When CaPbHfZrO6 [Cm] is calculated with SevenNet-l3i5 (machine-learned potential), the highest zone-centre vibration of the computed cell is 751.8 cm⁻¹.
We ran MACE-MPA-0 (machine-learned potential) on MgZn4HgO6 [C2] and found that its highest zone-centre vibration of the computed cell is 503.5 cm⁻¹.
When PbNbMg2 [C2/m, monoclinic] is calculated with SevenNet-0 (machine-learned potential), the highest zone-centre vibration of the computed cell is 258.0 cm⁻¹.
When GaS2 [P1] is calculated with HSE06 (remark: doubtful), the highest zone-centre vibration of the computed cell is 517.7 cm⁻¹.